Computed values

CaGeO3 (I41/a) was studied in r²SCAN, where its elastic stiffness constant C16 equals 14.5 GPa.
RhGeTe4 (C2/m) was studied in r²SCAN+rVV10, where its elastic stiffness constant C44 equals 29.2 GPa, its elastic stiffness constant C55 equals 24.2 GPa, its elastic stiffness constant C66 equals 27.0 GPa, its elastic stiffness constant C15 equals -6.8 GPa, its elastic stiffness constant C25 equals -8.0 GPa and its elastic stiffness constant C35 equals -19.6 GPa.
Within r²SCAN, rorisite (CaClF) (P4/nmm) is found to have an elastic stiffness constant C11 of 111 GPa, an elastic stiffness constant C12 of 35.3 GPa, an elastic stiffness constant C13 of 44.5 GPa, an elastic stiffness constant C33 of 58.0 GPa, an elastic stiffness constant C44 of 36.0 GPa and an elastic stiffness constant C66 of 37.6 GPa.
Within r²SCAN, hexagonal titanium cobalt germanide (TiCo₆Ge₆) (P6/mmm) is found to have an elastic stiffness constant C11 of 328 GPa, an elastic stiffness constant C12 of 101 GPa, an elastic stiffness constant C13 of 109 GPa, an elastic stiffness constant C33 of 442 GPa and an elastic stiffness constant C44 of 98.8 GPa.
rhombohedral hexaiododisilane (R3̄) was studied in r²SCAN+rVV10, where its elastic stiffness constant C15 equals 0.5 GPa.
rhombohedral barium hafnium oxide (Ba₄HfO₆) (R3̄c) was studied in r²SCAN, where its elastic stiffness constant C11 equals 130 GPa, its elastic stiffness constant C12 equals 59.9 GPa, its elastic stiffness constant C13 equals 46.8 GPa, its elastic stiffness constant C33 equals 196 GPa, its elastic stiffness constant C44 equals 34.4 GPa and its elastic stiffness constant C14 equals 0.9 GPa.
Within r²SCAN, Ti2AuSi2 (P4/mbm) is found to have an elastic stiffness constant C11 of 258 GPa, an elastic stiffness constant C12 of 124 GPa, an elastic stiffness constant C13 of 113 GPa, an elastic stiffness constant C33 of 216 GPa, an elastic stiffness constant C44 of 120 GPa and an elastic stiffness constant C66 of 94.7 GPa.
vacancy-ordered double perovskite cesium hafnium iodide was studied in r²SCAN+rVV10, where its elastic stiffness constant C11 equals 20.5 GPa, its elastic stiffness constant C12 equals 10.6 GPa and its elastic stiffness constant C44 equals 10.4 GPa.
Ba3Pd2Sb4 (C2/m) was studied in r²SCAN+rVV10, where its elastic stiffness constant C44 equals 21.4 GPa, its elastic stiffness constant C55 equals 29.3 GPa, its elastic stiffness constant C66 equals 21.5 GPa, its elastic stiffness constant C15 equals -11.8 GPa, its elastic stiffness constant C25 equals -13.1 GPa and its elastic stiffness constant C35 equals -9.3 GPa.
Sc3MgAl12 (P4/mmm) was studied in r²SCAN, where its elastic stiffness constant C11 equals 176 GPa, its elastic stiffness constant C12 equals 47.9 GPa, its elastic stiffness constant C13 equals 45.5 GPa, its elastic stiffness constant C33 equals 171 GPa, its elastic stiffness constant C44 equals 62.3 GPa and its elastic stiffness constant C66 equals 70.6 GPa.
Within r²SCAN, orthorhombic intermetallic Ta₃Mo₅ (Immm) is found to have an elastic stiffness constant C44 of 146 GPa, an elastic stiffness constant C55 of 97.4 GPa and an elastic stiffness constant C66 of 83.9 GPa.
Within r²SCAN, orthorhombic calcium copper germanide (Ca₂CuGe₃) (Fmmm) is found to have an elastic stiffness constant C44 of 32.3 GPa, an elastic stiffness constant C55 of 62.6 GPa and an elastic stiffness constant C66 of 32.1 GPa.
Within r²SCAN+rVV10, trigonal palladium rhodium telluride (PdRh₂Te₆) (P3̄1m) is found to have an elastic stiffness constant C11 of 117 GPa, an elastic stiffness constant C12 of 61.4 GPa, an elastic stiffness constant C13 of 37.5 GPa, an elastic stiffness constant C33 of 70.3 GPa, an elastic stiffness constant C44 of 24.3 GPa and an elastic stiffness constant C15 of 6.3 GPa.
Within r²SCAN, rosenhahnite (Ca₃Si₃O₈(OH)₂) is found to have an elastic stiffness constant C24 of -2.2 GPa, an elastic stiffness constant C25 of 2.5 GPa, an elastic stiffness constant C26 of 9.3 GPa, an elastic stiffness constant C34 of -6.8 GPa, an elastic stiffness constant C35 of 2.6 GPa and an elastic stiffness constant C36 of 1.9 GPa.
Within r²SCAN+rVV10, hexagonal TlAs₄O₆Br (P6/mmm) is found to have an elastic stiffness constant C11 of 164 GPa, an elastic stiffness constant C12 of 64.6 GPa, an elastic stiffness constant C13 of 15.2 GPa, an elastic stiffness constant C33 of 39.3 GPa and an elastic stiffness constant C44 of 9.6 GPa.
orthorhombic intermetallic LaAuGaAl₂ (Imm2) was studied in r²SCAN, where its elastic stiffness constant C44 equals 60.1 GPa, its elastic stiffness constant C55 equals 52.9 GPa and its elastic stiffness constant C66 equals 50.0 GPa.